DFT results

HgZnSSe (P222₁) was studied in Stillinger-Weber (force field), where its incompressibility equals 70 GPa. Within Hartree-Fock, a neutral Sc vacancy in RbScTe2 (P63/mmc) (32-atom cell) (remark: doubtful: the k-mesh, or the interpolation on it, may be too coarse) is found to have a net μ_spin per cell of 0.500 μB and a maximum atom-resolved spin moment of 0.081 μB. Within r2SCAN meta-GGA, the potassium tetrahydridoborate(100) surface (P4₂/nmc) (4.6-Å-thick slab) is found to have a valence band maximum below the vacuum level of 6.95 eV. A neutral As-site vacancy in AlB₂PAs₂ (Imm2) (30-atom host supercell) was studied in r2SCAN meta-GGA, where its net μ_spin per cell equals 1 μB and its maximum atom-resolved spin moment equals 0.229 μB. VAu3 (I4/mmm) was studied in r2SCAN-L, where its density of states within about 0.4 eV of the Fermi energy equals 0.769 states/eV per atom and its maximum atom-resolved spin moment equals 2.337 μB. The (10-10) surface of Y3PTe2 (P-3m1) (14.3 Å film) was studied in DFT-LDA, where its density of states within about 0.2 eV of the Fermi energy equals 0.559 states/eV per atom. The (10-10) surface of NiWP2 (P63/mmc) (5.7 Å film) was studied in HSEsol, where its workfunction equals 5.10 eV. the CsPbAs(010) surface (R3m) (10.9-Å-thick slab) was studied in HISS, where its computed E_gap equals 1.03 eV. Within BEEF-vdW, strontium tellurate (P2/c) is found to have a polycrystalline shear wave velocity of 2.382 km s⁻¹ and a Debye temperature (elastic) of 320.5 K. NaFe₂Sb₂ (I4/mmm) was studied in DFT (PBEsol), where its unit-cell edge length a equals 3.469 Å, its c lattice constant equals 17.04 Å, its ρ equals 6.127 g/cm3, its average nearest-neighbour interatomic distance equals 2.697 Å and its shortest interatomic distance equals 2.453 Å. Within r2SCAN+rVV10, the In₄AlAs₅(100) surface (I4̄) (19.0-Å-thick slab) is found to have an E_surf of 1.03 J m-2. Within HSE06 hybrid DFT, the ZrAu₂Ga(110) surface (Fm3̄m) (4.6-Å-thick slab) is found to have a density of states within about 0.2 eV of the Fermi energy of 0.567 states/eV per atom. Within HSE06 hybrid DFT, the BaVNiAs₂(100) surface (I4̄m2) (7.9-Å-thick slab) (remark: doubtful) is found to have a computed E_gap of 0.35 eV. Ta₉ReSi₁₇ (C2) was studied in DFT (PBEsol), where its density of states within about 0.4 eV of the Fermi energy equals 0.364 states/eV per atom. Within DFT (PBEsol), Mn₄Co₅Ni (P4/mmm) is found to have a formation energy per atom of 0.07 eV per atom. Within DFT-LDA, Mn₂Pt₁₀AsP (I4/mmm) is found to have a cell volume per atom of 14.8 Å^3/atom.